Compound, Space group, System, Method, Remark, Result
orthorhombic Ni2HfSi, #51, -, r2SCAN, -, "near-Fermi-level density of states (DOS, window half-width ≈ 0.2 eV) 0.494 states/eV per atom"
hexagonal MnAu3, #194, "(0001) face, 7.0 Å thick", PBEsol+SOC, not the ground state, largest local magnetic moment (spin contribution) 4.141 μ_B; largest single-atom μ_orb (magnitude) 0.027 μ_B
rhombohedral Nb2O3, #148, -, HSE06, -, unit-cell parameter a 8.037 Å; lattice constant c 14.47 Å; ρ 5.756 g/cm³; mean nearest-neighbour distance 2.011 Å; min. internuclear distance 1.890 Å
monoclinic CaSn2Br6, #12, -, LDA, -, electron effective mass 0.49 m_e
tetragonal CaCo4P2, #136, "V_Co^{0} center, cell size N_atoms = 28", HSE06, "doubtful: the cells may be in different spin or electronic states, so their differences needn't come from the stated change", "near-Fermi-level density of states (DOS, window half-width ≈ 0.4 eV) 0.256 states/eV per atom; total magnetic moment per cell 23.57 μ_B"
monoclinic Ta2NiSi2, #12, "(1 0 0) face, 8.3 Å thick", TASK, -, "near-Fermi-level density of states (DOS, window half-width ≈ 0.2 eV) 0.596 states/eV per atom"
Pt5Cu4, P1, "Au substituting for Cu (site 1 of 4), 1 in 16", HSE06, -, "near-Fermi-level density of states (DOS, window half-width ≈ 0.4 eV) 0.537 states/eV per atom"
BaCuGa2, Cmcm, "(001) surface, 7.1 Å film", r2SCAN+D3(BJ)-ATM, -, surface formation energy 1.1 J/m²
monoclinic CsRbAgSb, #11, "V_Sb^{0} center, cell size N_atoms = 32", vdW-DF2, -, calculated largest Eg near the Fermi energy 0.739 eV; calculated E_gap (HOMO-LUMO) 0.000 eV
monoclinic Sr2FeNbO6, #14, "(0 1 0) face, 8.3 Å thick", HISS, not the ground state, ionization energy 7.0 eV
monoclinic Ag2CoAlS4, #5, -, PBEsol, -, net magnetic moment μ 0.4 μB per atom
trigonal Cs2AgCoCl6, #164, -, r2SCAN, doubtful, harmonic average of the effective mass of holes over crystal directions 4.200 m_e